At the r2SCAN+rVV10 level, A15 W (111) on top of Bi2Se3 (0001) (remark: this method failed a lab check: work of separation) shows a work of separation (WoS) of 2.80 J m⁻².
At the r²SCAN level, tetragonal Al4Fe3Mn2 (I4/mmm) shows a ΔEf of -0.18 eV/atom.
At the r2SCAN+rVV10 level, In (101) on top of Ca3SiO (110) (remark: this method failed a lab check: work of separation) shows a work of separation (WoS) of 1.24 J m⁻².
According to r2SCAN+rVV10, SrCN2 (11-20) on top of CuGaSe2 (101), coincidence cell 2 has a work of separation (WoS) of 1.22 J m⁻², a closest atomic contact across the interface of 1.93 Å and an interface dipole Δ of -2.35 eV.
At the HSE06 with spin–orbit coupling level, the interface of In0.25Ga0.75As with GaAs0.8125P0.1875, strained to GaAs (001) shows an Ec(second layer) - Ec(first layer) of 0.339 eV, an Ev(first layer) - Ev(second layer) of 0.171 eV, a calculated bandgap of the first layer of 0.950 eV and a calculated bandgap of the second layer of 1.46 eV.
According to r2SCAN+rVV10, Y2BiO2 (001) on top of Pb2ZrTiO6 (100) [perovskite (110)] has a closest atomic contact across the interface of 2.09 Å and an interface dipole Δ of 0.790 eV.
According to r²SCAN, cubic GaLi2Mg (F-43m) has an energy released on reaction with solid magnesium of 0.00 eV per Mg atom and a first-stage gravimetric Mg uptake capacity of 0.0 %.
According to r2SCAN+rVV10 with HSE06 band edges, the cubic HfO2 (111)/hexagonal MoTe2 (0001) interface has an Ev(film) - Ev(substrate) of -2.27 eV and an Ec(film) - Ec(substrate) of 1.96 eV.
According to r2SCAN+rVV10, NdB6 (111) on top of Ag3Sn (100) has a work of separation (WoS) of 1.37 J m⁻², a closest atomic contact across the interface of 2.50 Å and a work function difference (film minus the substrate) of -0.557 eV.
At the r2SCAN+rVV10 with HSE06 band edges level, TiSi2 (001) [Fddd]/hexagonal CdS (0001)A (remark: this method failed a lab check: a barrier's change between two metals on one substrate) shows an n-type SBH of 0.252 eV and a p-type SBH of 1.94 eV.
At the r2SCAN+rVV10 level, trigonal La2O3 (01-11) on top of Cu2ZnGeS4 (001) shows a work of separation (WoS) of 0.783 J m⁻², a closest atomic contact across the interface of 1.93 Å and an interface dipole Δ of -1.40 eV.
At the r2SCAN+rVV10 level, HfGe2 (010) on top of TiC (100) shows a work of separation (WoS) of 2.56 J m⁻², a closest atomic contact across the interface of 1.99 Å and a work function difference (film minus the substrate) of -0.841 eV.
At the r2SCAN+rVV10 with HSE06 band edges level, Pmn21 Ag3PS4(100) on R-3m KYS2(0001) shows an Ev(film) - Ev(substrate) of -0.678 eV and an Ec(film) - Ec(substrate) of -1.63 eV.
At the r2SCAN+rVV10 level, Fd-3m Bi2Ir2O7(111) on Fm-3m Al(111) shows a work of separation (WoS) of 3.53 J m⁻², a closest atomic contact across the interface of 1.81 Å and a work function difference (film minus the substrate) of 1.62 eV.
At the r2SCAN+rVV10 level, TaB2 (0001) on top of MgAl2Se4 (0001) shows a closest atomic contact across the interface of 2.61 Å and an interface dipole Δ of 1.34 eV.
At the r2SCAN+rVV10 level, Al (100) on top of Ca4Al6O13 (100) (remark: this method failed a lab check: work of separation) shows a work of separation (WoS) of 0.812 J m⁻².
At the r2SCAN+rVV10 level, In (110) on top of YPt2 (111), coincidence cell 4 shows a work of separation (WoS) of 2.25 J m⁻², a closest atomic contact across the interface of 2.67 Å and a work function difference (film minus the substrate) of -0.883 eV.
At the r2SCAN+rVV10 with HSE06 band edges level, the CsHgF3 (110)/CuGaSe2 (110) interface shows an Ev(film) - Ev(substrate) of -1.74 eV and an Ec(film) - Ec(substrate) of -0.772 eV.
At the r2SCAN+rVV10 level, cubic TaN (100) on top of ZrS (001) shows a work of separation (WoS) of 1.30 J m⁻², a closest atomic contact across the interface of 2.14 Å and a work function difference (film minus the substrate) of -0.573 eV.
According to HSE06 with spin–orbit coupling, In0.3125Ga0.6875As/Al0.0625Ga0.9375As0.75Sb0.25 on GaAs(001) has an Ec(second layer) - Ec(first layer) of 0.366 eV, an Ev(first layer) - Ev(second layer) of -0.219 eV, a calculated bandgap of the first layer of 0.878 eV and a calculated bandgap of the second layer of 1.03 eV.
At the r²SCAN level, tetragonal B4Fe4Pr (P4_2/n) shows a bulk elastic modulus of 156 GPa.
According to r2SCAN+rVV10, Fm-3m Ag(100) on I4/mmm XeF2(101) (remark: this method failed a lab check: work of separation) has a work of separation (WoS) of 2.15 J m⁻².
At the r2SCAN+rVV10 level, P4/mmm NbIr(110) on Fm-3m BaO(100) shows a closest atomic contact across the interface of 2.01 Å and an interface dipole Δ of 3.80 eV.
At the r2SCAN+rVV10 level, double-layer ScTe3 shows a normal stiffness of 55.9 GPa/nm, an interlayer shear force constant per unit area of 13.4 GPa/nm and a vertical gap between the layers' outermost atomic centres of 3.74 Å.
According to r2SCAN+rVV10, LaOF (001) on top of Cu2O (110), coincidence cell 2 has a closest atomic contact across the interface of 1.83 Å.
According to r2SCAN+rVV10 with HSE06 band edges, the AlP (111)A/TeO2 (110) interface has an Ev(film) - Ev(substrate) of 1.34 eV and an Ec(film) - Ec(substrate) of -0.522 eV.
At the r2SCAN+rVV10 with HSE06 band edges level, YIr2 (110)/Sb2S3 (101), coincidence cell 2 (remark: this method failed a lab check: a barrier's change between two metals on one substrate) shows an n-type SBH of 0.670 eV and a p-type SBH of 1.11 eV.
According to r2SCAN+rVV10, Li (110) on top of NdMg2 (110) has a work of separation (WoS) of 1.36 J m⁻², a closest atomic contact across the interface of 3.03 Å and a work function difference (film minus the substrate) of -0.0553 eV.
According to HSE06 with r2SCAN's spin-orbit shift, a WTeS/Cu2WS4 heterobilayer has a calculated bandgap of the bottom layer of 2.48 eV and a calculated bandgap of the top layer of 1.65 eV.
According to r²SCAN, tetragonal ordered Hf0.5Ti0.5Ru (P4/mmm) has a theoretical density of 11.37 g/cm3, an energy above the lowest-energy combination of other phases of 30 meV atom⁻¹, an energy of cohesion of 6.73 eV/atom and a DOS(EF) of 0.19 per eV per atom.
According to r2SCAN+rVV10 with HSE06 band edges, the TiNiSn (110)/Ge (110) interface has an Ev(film) - Ev(substrate) of -0.146 eV and an Ec(film) - Ec(substrate) of -0.222 eV.
According to HSE06 with r2SCAN's spin-orbit shift, a PbI2/WSTe heterobilayer has a calculated bandgap of the bottom layer of 1.65 eV and a calculated bandgap of the top layer of 2.54 eV.